Calculated properties

We ran HSE06 on Sr2ErPaS6 (P21/c) (remark: 4f levels left out) and found that its computed smallest direct band-gap energy Eg,dir is 3.20 eV, its computed band gap including spin-orbit coupling is 2.96 eV and its computed Eg^dir (with SOC) is 2.96 eV. When Cs₂MnFe(CN)₆ (Fm3̄m) is calculated with HSE06, the computed smallest direct band-gap energy Eg,dir is 5.27 eV. We ran r²SCAN+U on CaNiF4 (I4/mcm) and found that its computed smallest direct band-gap energy Eg,dir is 4.22 eV. When Ga4GeSb2Se (I-42m) is calculated with GW (G₀W₀@r²SCAN), the computed smallest direct band-gap energy Eg,dir is 0.69 eV, the Z factor at the valence band edge is 0.74, the Z factor at the conduction band edge is 0.75, the computed band gap including spin-orbit coupling is 0.52 eV and the computed Eg^dir (with SOC) is 0.52 eV. When C18H28MnN6O2S2 (P-1) is calculated with HSE06, the computed smallest direct band-gap energy Eg,dir is 4.17 eV. We ran HSE06 on AuAl₅S₈ (F4̄3m) and found that its computed smallest direct band-gap energy Eg,dir is 2.14 eV, its computed band gap including spin-orbit coupling is 2.02 eV and its computed Eg^dir (with SOC) is 2.11 eV. We ran HSE06 on CsTmCoS₃ (Cmcm) (remark: 4f levels left out) and found that its computed smallest direct band-gap energy Eg,dir is 2.54 eV. We ran HSE06 on Cs₂PdBr₄Cl₂ (I4/mmm) and found that its computed smallest direct band-gap energy Eg,dir is 1.55 eV and its computed band gap including spin-orbit coupling is 1.34 eV. We ran HSE06 on Cs2NaUOF5 (I4mm) and found that its computed smallest direct band-gap energy Eg,dir is 3.66 eV. When Rb₃LiPa₂S₆ (C2/m) is calculated with r²SCAN+rVV10, the computed smallest direct band-gap energy Eg,dir is 0.78 eV and the computed band gap including spin-orbit coupling is 0.61 eV. We ran HSE06 on K₄VF₆ (R3̄c) and found that its computed smallest direct band-gap energy Eg,dir is 3.21 eV. When Rb₃Ba₂PaS₆ (C2/m) is calculated with HSE06, the computed smallest direct band-gap energy Eg,dir is 3.36 eV, the computed band gap including spin-orbit coupling is 3.26 eV and the computed Eg^dir (with SOC) is 3.26 eV.